We ran r²SCAN on Ba3GeO5 (P-43m) and found that its peak center of the strongest Raman line is 745 cm⁻¹, its percentage contribution of the strongest mode to the total integrated Raman intensity is 38, its scattering efficiency of the strongest Raman-active phonon is 94 ×10⁻⁹ per cm per sr, its differential Raman cross section per unit volume summed over all lines is 250 ×10⁻⁹ per cm per sr and its average ion-clamped dielectric constant is 3.43.